r²SCAN gives Ta at the bcc Mo Σ3(110) twist grain boundary (one solute atom per 0.84 nm²) (remark: not checked against measurements) a free-surface segregation energy from a substitutional site in bulk Mo (negative if bound) (solute at its most stable site on either fracture surface) of 0.02 eV.
r2SCAN on HSE06 geometries gives La on Zr's site in monoclinic ZrO2 [P21/c] (charge +1, spin 1, about C1 symmetry, nucleus: Zr with 7 O at 2.01 to 2.35 Å, 2.13 Å from the atom with the most spin) (remark: a lower, rearranged state exists) a quadrupole coupling eQVzz/h of ⁹¹Zr of -42.7 MHz and a net spin on the atom (in its Voronoi cell) of -0.013 electrons.
rev-vdW-DF2 with HSE06 band edges predicts that an interstitial K atom in β-gallium sesquioxide (with the pure elements as reservoirs) (remark: a lower state may be missing; not checked against measurements) has a formation energy with Fermi level in mid gap of 2.89 eV and a most stable charge with Fermi level in mid gap of 1 e.
r²SCAN predicts that a Ga atom (bonded to 4 O; 2.62 Å from the defect) at an O vacancy (charge +2; the missing O was bonded to 1 In, 1 Ga and 2 Zn; nearest metals Zn at 2.0 Å, Zn at 2.3 Å, In at 2.6 Å, Ga at 2.6 Å and In at 3.3 Å) in amorphous 3:1:2 indium-gallium-zinc oxide (remark: such values missed their lab check; a learned potential made the glass) has a quadrupole coupling C_Q of ⁷¹Ga of 12.3 MHz and a field-gradient asymmetry η of 0.41.
r2SCAN+rVV10 predicts that an O atom (in C3H7O; bonded to C, and to Si of the surface) of reacted acetone (turned into C3H7O (with H from the slab, on Si)) on H-covered Si(100)-p(2×1) with all dimers doubly occupied (one H per dimer Si) (coverage 0.85 per nm²) (remark: other products may be lower) has a bond length O-C of 1.44 Å, a bond length O-Si (to the surface) of 1.65 Å and a height above the adsorbate-free surface's top heavy atom of 1.6 Å.
GGA-PBEsol gives the (11-23) twin boundary in corundum Al2O3 (remark: from thin grains and few k-points, so it can be tenths of an eV off; the two grains' band edges are offset, which narrows the gap) a highest occupied level relative to the bulk valence band maximum of 0.79 eV and a lowest empty level relative to the bulk conduction band minimum of -0.15 eV.
PBEsol on rescaled r2SCAN geometries predicts that a free-standing (11-20) nanofilm (thickness 1.78 nm) of osmium (Os) [P6_3/mmc] (13 atomic layers) (remark: not checked against measurements; the relaxation wasn't fully converged) has an excess energy over the bulk crystal (0 K) of 0.450 eV/atom and an excess energy per nominal surface area (0 K) of 4.60 J/m².
HSE06 on r2SCAN+rVV10 geometries predicts that monoclinic (P21/c) ZrO2 with Y on 6.25% of the cation sites and Ta on 6.25% of the cation sites (stress-free, one quasi-random Zr28Y2Ta2O64 cell) (remark: not checked against measurements) has a highest filled level relative to the polar Pca21 phase's (aligned at the anions) of -0.01 eV and a lowest empty level relative to the polar Pca21 phase's (aligned at the anions) of -0.18 eV.
r²SCAN predicts that an O atom (bonded to 2 Ga and 1 Zn; 2.99 Å from the defect) at an O vacancy holding one H (charge -1; as H on metal; the missing O was bonded to 1 Ga and 3 Zn; nearest metals Ga at 1.5 Å, Zn at 1.7 Å, Zn at 1.8 Å, Zn at 2.0 Å and Ga at 3.3 Å) in a-Ga-Zn-O (cation ratio Ga:Zn = 1:1) (remark: not checked against measurements; a learned potential made the glass; metals trap two of the electrons, and in HSE06 such forms are almost never as stable as charge +1; without the cell's charged background, about 0.2 eV higher per unit of positive charge; with the core hole its sign may differ) has an initial-state O 1s binding-energy shift (relative to its element's mean in the defect-free film) of -0.08 eV and an initial-state O 1s binding-energy shift (relative to the same atom without the defect) of 0.02 eV.
ωB97M-V//ωB97X-D3(BJ) gives I-atom loss on electron ionization of gaseous HfCl3I (products: HfCl3⁺ + I + 2 e⁻) (remark: not checked against measurements) a thermochemical threshold energy at 0 K of 11.37 eV.
r2SCAN-D4/SMD//B3LYP-D4 predicts that the aqueous cleavage of the Si-F bond of Si(OSiH3)2(OH)-F (a cluster model of fluorinated SiO2) by water (helped by HF) (3 further explicit waters, etchant at 1 mol/L, associative path) (remark: this method missed its lab check) has a Gibbs energy of the reactant complex relative to the separated reactants (25 °C) of 21.3 kJ/mol, a Gibbs energy of the first transition state relative to the separated reactants (Si-O forms, 25 °C) of 50.8 kJ/mol, a Gibbs energy of the first intermediate relative to the separated reactants (adduct, 25 °C) of 33.9 kJ/mol, a Gibbs energy of the second intermediate relative to the separated reactants (adduct, 25 °C) of 49.8 kJ/mol, a Gibbs energy of the third transition state relative to the separated reactants (Si-F breaks and H transfer, 25 °C) of 67.8 kJ/mol and a Gibbs energy of the product complex relative to the separated reactants (25 °C) of 27.3 kJ/mol.
r²SCAN predicts that interstitial H paired with Mn substituting for Cu in copper (Cu) [Fm-3m] (108-site supercell, 1.93 Å apart, sharing 4 host neighbours, H beside 5 Cu) has a shortest H-Cu distance of 1.77 Å.
r²SCAN predicts that N at the symmetric tilt GB in hcp Ru with boundary plane (10-12) and tilt axis [1-210] (interstitial, 2.92 solute atoms per nm²) has a shortest N-Ru distance of 1.95 Å, a Bader charge of the N solute of -1.02 e and an expansion normal to the boundary, relative to the clean one of 0.19 Å.
GGA-PBEsol gives perovskite SrTiO3 with 2 La for Sr and 2 Sc for Ti in 8 formula units (one quasi-random cell, stress-free, space group Cc, pseudocubic axes a ≤ b ≤ c, single domain at 0 K and fixed strain) (remark: the same calculation in r2SCAN+rVV10 missed its lab check; the field probably drives it into or near another form; the cell is polar, so this may be a frozen ferroelectric's response; its symmetry isn't settled; omits the quantum motion that keeps real SrTiO3 non-polar) a permittivity between fields of ±1 MV/cm (along c) of 214, a polarization induced by 1 MV/cm (along c, in the stiffer sense) of 5.19 μC/cm², an energy density stored at 1 MV/cm (along c, in the stiffer sense) of 2.44 J/cm³, a polarization induced by 1 MV/cm (along c, in the softer sense) of 32.53 μC/cm² and an energy density stored at 1 MV/cm (along c, in the softer sense) of 18.69 J/cm³.
PBEsol on r2SCAN+rVV10 geometries gives a free-standing (101) film of 8 cation layers cut from polar orthorhombic (Pca21) HfO2 (polar axis c, at +1.5% biaxial strain, with 1 × (OH⁻ added on the positive face and H⁺ added on the negative face) per 37 Å² cell) (remark: not checked against measurements) a surface energy (mean of both faces, relative to the equally strained crystal and free H2O at 0 K) of 1.26 J/m², an energy relative to the bulk monoclinic (P21/c) phase without strain and free H2O at 0 K of 444.8 meV per cation, an energy of the equally strained crystal that it was cut from relative to the bulk monoclinic (P21/c) phase without strain of 76.7 meV per cation and an energy change from the bare film (per pair of charges put on the faces, taking up H2O, negative if favorable) of -2.905 eV.
r2SCAN+rVV10 predicts that one Al atom on free-standing monolayer 1T-SnS2 with two S vacancies, one in each face and as close as they can be (remark: not checked against measurements; a trap on the path costs more to leave) has a barrier to pass through the sheet from where it lands of 1.54 eV.
CCSD(T)//ωB97X-D3(BJ) predicts that gaseous CrO2(NH2)2 (name: diamidodioxochromium) (remark: not checked against measurements; a large triples correction) has an anion vertical detachment energy of 2.52 eV.
optB86b-vdW on r2SCAN geometries gives Au solute in cobalt disilicide (CoSi2) [Fm-3m] (rich limits set by the pure elements or spontaneous vacancies, ignoring other compounds) (remark: the same calculation in r2SCAN missed its lab check; this route is in doubt) an equilibrium activation energy of diffusion by Si vacancies, from its most stable site (Co-rich) of 1.98 eV and an equilibrium activation energy of diffusion by Si vacancies, from its most stable site (Si-rich) of 4.11 eV.
B2GP-PLYP-D3(BJ)//ωB97X-D3(BJ) predicts that gaseous Ir(EtCp)(cod) (name: (1,5-cyclooctadiene)(ethylcyclopentadienyl)iridium) (remark: not checked against measurements) has a vertical ionization energy of 7.02 eV and an adiabatic ionization energy of 6.63 eV.
r2SCAN with HSE06 band edges gives Ir substituting for Si in ordered Ge0.25Si0.75 [P-4m2] (an ordered alloy, on the 1c site with 4 Si neighbours at a mean 2.36 Å) (remark: unreliable, as a larger cell changes the relaxation energy greatly; this method missed its lab check on levels) a relaxation energy (hole capture at charge 0) of 0.20 eV and a mean phonon energy (hole capture at charge 0) of 31 meV.
r2SCAN+rVV10//rev-vdW-DF2 gives adsorbed layer of I atoms on Ir(111) (1.03 nm² cell) a mean formation energy per adsorbate (6.8 per nm², against I2(g)) of -1.90 eV, a mean formation energy per adsorbate (7.8 per nm², against I2(g)) of -1.72 eV and a mean formation energy per adsorbate (8.7 per nm², against I2(g)) of -1.43 eV.
r²SCAN predicts that chlorine interstitial defect in amorphous In-Ga-Zn oxide of metal composition In:Ga:Zn = 3:2:1 (charge -1, as a chloride ion, with Cl bonded to Ga at 2.33 Å, In at 2.79 Å) (remark: a learned potential made the glass) has a highest harmonic wavenumber of the defect's atoms, with the host held of 275 cm-1 and a Bader charge of that Cl of -0.68 e.
r²SCAN gives Au at the Cu/β-Si3N4 coincidence phase boundary, (111) plane of Cu against (0001) plane of β-Si3N4 (substituting on the most open Cu site, one solute atom per 0.50 nm², matched at 9:1 surface cells, rotated by 0°, Si3N4 strained by -0.3% and -0.3%) (remark: not checked against measurements; an idealized interface, with no sites tried inside the Si3N4) a segregation energy from a substitutional site in bulk Cu (negative if bound) of -0.23 eV.
r2SCAN + T-matrix and Boltzmann transport gives Ca substituting for Zn in IGZO (ZnInGaO4) [R3m] (ordered model, neutral, 1e20 defects/cm³, 300 K, relaxation-time approximation) (remark: this method missed its lab check; the real, disordered material conducts heat much less well) a phonon frequency (below which 50% of the heat is carried) of 1.7 THz and a phonon mean free path (below which 50% of the heat is carried) of 210 nm.
HSE06 on r2SCAN geometries gives an H atom (of a hydroxyl; nearest O at 0.985 and 1.70 Å; its O has Ga at 1.91 Å (which has 5 O), Ga at 2.03 Å (5 O), In at 2.63 Å (7 O)) at interstitial H (charge -1; as a hydroxyl; nearest metals Ga at 2.5 Å, Ga at 2.5 Å, Ga at 2.5 Å, In at 2.5 Å and Ga at 3.1 Å) in a-In-Ga-O (cation ratio In:Ga = 1:1) (remark: such values missed their lab check, which had only other elements; a learned potential made the glass; metals trap two of the electrons, and in HSE06 such forms are almost never as stable as charge +1; includes a lasting rearrangement of the glass) a quadrupole coupling C_Q of ²H of 0.227 MHz and a field-gradient asymmetry η of 0.07.
r2SCAN+rVV10 gives TiBr4 adsorbed on bare W(110) (coverage 0.88 per nm², intact) (remark: partly dissociated, with a bond stretched by over 18%; at best metastable, as a reacted form is lower in r2SCAN+rVV10) a shortest bond from adsorbate Ti to surface W of 2.55 Å, a shortest bond from adsorbate Br to surface W of 2.68 Å and a largest change in Br-Ti bond length on adsorption of 0.627 Å.
r2SCAN+rVV10 with PBEsol's Born charges and ε∞ predicts that perovskite-phase CaTiO3 with Zr occupying 5 of the Ti sites in 8 formula units (one quasi-random cell, stress-free, space group P1, pseudocubic axes a ≤ b ≤ c, single domain at 0 K and fixed strain) (remark: this method missed its lab check; the cell is polar, so this may be a frozen ferroelectric's response; r2SCAN+rVV10 overestimates undoped CaTiO3's permittivity) has a lowest principal static permittivity of 34.3, a middle principal static permittivity of 44.3 and a highest principal static permittivity of 51.9.
r²SCAN predicts that an interstitial Ag atom in beta-trisilicon tetranitride (in its lowest form at each charge) (remark: the supercell may bias an open shell's anisotropy; not checked against measurements) has a slope of the formation energy with tensile biaxial strain in the (001) plane (charge 0) of -182 meV/% and a slope of the formation energy with tensile strain under uniaxial stress along [100] (charge 0) of -53 meV/%.
scalar-relativistic Hartree-Fock predicts that an isolated neutral He–In atom pair (lowest electronic state found, relative to the separate atoms) (remark: not checked against measurements) has an interaction energy (0.7 Å apart) of 84.45 eV, an interaction energy (0.8 Å apart) of 55.08 eV, an interaction energy (0.9 Å apart) of 36.14 eV, an interaction energy (1 Å apart) of 23.68 eV, an interaction energy (1.1 Å apart) of 15.66 eV and an interaction energy (1.2 Å apart) of 10.49 eV.
ωB97M-V//ωB97X-D3(BJ) gives the gas-phase dissociation ZnCl(acac)⁺ → Zn(acac) + Cl⁺ (acac: acetylacetonato) (remark: not checked against measurements) a dissociation energy at 0 K of 8.86 eV.
HSE predicts that monoclinic (P21/c) ZrO2 with Sn on 25% of the cation sites (stress-free, one quasi-random Zr24Sn8O64 cell) (remark: not checked against measurements) has a mean optical permittivity of 4.40.
r²SCAN predicts that an O atom (bonded to 1 In and 3 Zn; 3.05 Å from the defect) at interstitial H (charge -1; as H on metal; nearest metals Zn at 1.6 Å, Zn at 1.8 Å, Zn at 2.3 Å, Zn at 3.1 Å and In at 3.3 Å) in a-In-Zn-O (cation ratio In:Zn = 1:2) (remark: not checked against measurements; a learned potential made the glass; usually not the lowest form at this charge; includes a lasting rearrangement of the glass; without the cell's charged background, about 0.2 eV higher per unit of positive charge; with the core hole its sign may differ) has an initial-state O 1s binding-energy shift (relative to its element's mean in the defect-free film) of -0.07 eV and an initial-state O 1s binding-energy shift (relative to the same atom without the defect) of -0.08 eV.